DFT (r2SCAN) predicts that Hf-doped GaAs (F-43m, 3.4×10²⁰ cm⁻³, 1.56% of Ga sites substituted) (periodically repeated neutral dopants, lattice constants fixed at the undoped r2SCAN values, no SOC) (remark: not checked against measurements; dopant states pin the Fermi level, so the carrier count is an estimate) has a centroid of the majority-spin Hf d resonance in the conduction band, measured from the valence band maximum of 1.36 eV, an E_min(Hf d, majority spin, CB) − E_VBM of 1.22 eV, a maximum energy of the majority-spin Hf d-like conduction-band resonance above E_VBM of 1.47 eV, an occupation of the majority-spin Hf d level in the conduction band of 41 % and a Hf-projected weight of the spin-majority Hf d states in the conduction band of 60 %.